r2SCAN with HSE06 band edges gives Er3Si5 deposited on GaN(000-1) (remark: this method failed its lab check; 4f levels left out) an Ec − EF at the interface of 0.09 eV and an EF − Ev at the interface of 3.06 eV.
r2SCAN with HSE06 band edges predicts that NbCr2 deposited on Ge(110) (remark: this method failed its lab check) has an Ec − EF at the interface of 0.55 eV and an EF − Ev at the interface of 0.10 eV.
r2SCAN with HSE06 band edges predicts that SrVO3 on 3C-SiC(001) (remark: this method failed its lab check) has an Ec − EF at the interface of -0.10 eV and an EF − Ev at the interface of 2.32 eV.
r2SCAN with HSE06 band edges predicts that RhO2 deposited on F-terminated diamond(111) (remark: this method failed its lab check) has an Ec − EF at the interface of 3.27 eV and an EF − Ev at the interface of 2.03 eV.
HSE06 hybrid DFT gives H_i at the Mo(110)/4H-SiC(0001) interface (1.22×10¹⁴ per cm²) (remark: the cell has a built-in field; a lone dopant may differ; an idealized interface; the same calculation in r2SCAN failed its lab check on Si and Ge) an electron barrier height of 1.96 eV and a p-type Schottky barrier height of 1.18 eV.
r2SCAN+rVV10 with HSE06 band edges predicts that LaPb3(100) on InTaO4(11-1) (remark: this method failed a lab check: a barrier's change between two metals on one substrate) has an Ec − EF at the interface of 1.43 eV and an EF − Ev at the interface of 3.92 eV.
r2SCAN with HSE06 band edges gives Sc3In deposited on 4H-SiC(000-1) (remark: this method failed its lab check) an Ec − EF at the interface of 1.04 eV and an EF − Ev at the interface of 2.10 eV.
r2SCAN+rVV10 with HSE06 band edges gives MoSi2(101) on tetragonal PbTiO3(100) (remark: this method failed a lab check: a barrier's change between two metals on one substrate) an Ec − EF at the interface of 0.50 eV and an EF − Ev at the interface of 2.36 eV.